DFT results

HSE06 predicts that Ta on Mg's site in Mg3CdTe4 [P-43m] (an ordered alloy) has an emission FWHM at 300 K for electron capture in charge state +2 of 0.29 eV.
HSE06 predicts that a Ru atom occupying an Al lattice site (Ru<sub>Al</sub>) in Al<sub>4</sub>AsSb<sub>3</sub> [P-43m, cubic] (ordered phase of the alloy) has an emission FWHM at 300 K for electron capture in charge state +1 of 0.20 eV.
DD-RSH-CAM gives a Hf atom occupying a Zn lattice site (Hf<sub>Zn</sub>) in zinc-blende SZn [F-43m, cubic] a PL band width W(300 K) for hole capture by the +1 state of 0.36 eV.
HSE06 gives a K atom occupying a B lattice site (K<sub>B</sub>) in Al<sub>7</sub>BN<sub>8</sub> [Cm, monoclinic] (ordered phase of the alloy) (remark: not converged with the cell's size) an emission FWHM at 300 K for electron capture in charge state -1 of 0.66 eV.
HSE06 gives a Hf atom occupying a Mg lattice site (Hf<sub>Mg</sub>) in MgZn<sub>3</sub>Se<sub>4</sub> (magnesium zinc selenide) [P-43m, cubic] (ordered phase of the alloy) a PL band width W(300 K) for hole capture by the +1 state of 0.32 eV.
DD-RSH-CAM gives C in an interstitial position (C<sub>i</sub>) in GaAl<sub>3</sub>P<sub>4</sub> (gallium aluminum phosphide) [P-43m, cubic] (ordered phase of the alloy) (remark: a lower state may be missing; this method missed its lab check on levels) an emission FWHM at 300 K for electron capture in charge state +1 of 0.40 eV.
HSE06 predicts that Sr on Al's site in InAl3P4 [P-43m] (an ordered alloy) (remark: not checked against measurements) has an emission FWHM at 300 K for electron capture in charge state 0 of 0.29 eV.
DD-RSH-CAM gives Cr in an interstitial position (Cr<sub>i</sub>) in CN<sub>4</sub>Si<sub>2</sub> [Aea2, orthorhombic] (remark: a lower state may be missing; this method missed its lab check on levels) an emission FWHM at 300 K for electron capture in charge state +2 of 0.78 eV.
DD-RSH-CAM predicts that a Na atom occupying an Al lattice site (Na<sub>Al</sub>) in InAlP<sub>2</sub> (indium aluminum phosphide) [P-4m2, tetragonal] has an emission FWHM at 300 K for electron capture in charge state -1 of 0.32 eV.
DD-RSH-CAM gives a Ca atom occupying an Y lattice site (Ca<sub>Y</sub>) in YAG (Al<sub>5</sub>O<sub>12</sub>Y<sub>3</sub>) [Ia-3d, cubic] (remark: a lower state may be missing; a charge may not be stable; this method missed its lab check on levels) an emission FWHM at 300 K for electron capture in charge state 0 of 0.82 eV.
DD-RSH-CAM gives Ru in an interstitial position (Ru<sub>i</sub>) in Ga<sub>3</sub>AlP<sub>4</sub> (gallium aluminum phosphide) [P-43m, cubic] (ordered phase of the alloy) (remark: a lower state may be missing; this method missed its lab check on levels) an emission FWHM at 300 K for electron capture in charge state +1 of 0.27 eV.